First-principles data

crystal & space group & functional & result \\
\hline
fluorpyromorphite (Pb$_5$(PO$_4$)$_3$F) & - & r2SCAN shifted to the HSE06 gap & refractive index at 589 nm (across c) 1.99; refractive index at 589 nm (along c) 1.98 \\
C6H6LiNO4 & P21/c & r2SCAN+rVV10 shifted to the HSE06 gap & refractive index at 589 nm (at 43° from a) 1.50; refractive index at 589 nm (along b) 1.86; refractive index at 589 nm (at 42° from c) 2.10 \\
Pb$_3$ZrF$_{10}$ & Cmcm & r2SCAN shifted to the HSE06 gap & refractive index at 589 nm (along a) 1.80; refractive index at 589 nm (along b) 1.79; refractive index at 589 nm (along c) 1.81 \\
ReSi$_2$O$_3$(PO$_4$)$_3$ & P$\bar{1}$ & r2SCAN shifted to the HSE06 gap & refractive index at 589 nm (at 15° from c) 1.70; refractive index at 589 nm (at 23° from a) 1.73; refractive index at 589 nm (at 9° from b) 1.76 \\
monoclinic Rb3Dy2ErO6 & #12 & r2SCAN shifted to the HSE06 gap & refractive index at 589 nm (perpendicular to the ab plane) 1.81; refractive index at 589 nm (along a) 1.88; refractive index at 589 nm (along b) 1.88 \\
K$_3$(SeO$_4$)F & I4/mcm & r2SCAN shifted to the HSE06 gap & refractive index at 589 nm (across c) 1.57; refractive index at 589 nm (along c) 1.58 \\
SrGaO2Cl & C2/m & r2SCAN shifted to the HSE06 gap & refractive index at 589 nm (nearly perpendicular to the ab plane) 1.74; refractive index at 589 nm (along b) 1.77; refractive index at 589 nm (at 8° from a) 1.78 \\
Rb7O2Br3 & I4/mmm & r2SCAN+rVV10 shifted to the HSE06 gap & refractive index at 589 nm (across c) 1.65; refractive index at 589 nm (along c) 1.77 \\
Cs$_5$PaS$_5$ & C2 & r2SCAN+rVV10 shifted to the HSE06 gap & refractive index at 589 nm (along b) 2.01; refractive index at 589 nm (at 33° from a) 2.08; refractive index at 589 nm (at 53° from c) 2.10 \\
Rb3TaPo2S2 & Fmm2 & r2SCAN shifted to the HSE06 gap + spin-orbit coupling & refractive index at 589 nm (along a) 2.29; refractive index at 589 nm (along b) 2.94; refractive index at 589 nm (along c) 2.52 \\
SrFe$_2$I$_8$ & C2/m & r2SCAN+U+rVV10 shifted to the HSE06 gap & refractive index at 589 nm (along b) 2.32; refractive index at 589 nm (at 28° from c) 2.44; refractive index at 589 nm (at 33° from a) 2.74 \\
Sr$_5$SiSb$_2$ & Pnma & r2SCAN+rVV10 shifted to the HSE06 gap & refractive index at 589 nm (along a) 3.88; refractive index at 589 nm (along b) 3.66; refractive index at 589 nm (along c) 4.16 \\